First-principles data

Li2OsSi [F-43m, cubic]
functional: DFT (r2SCAN)
electrical resistivity at 300 K: 10.3 μΩ cm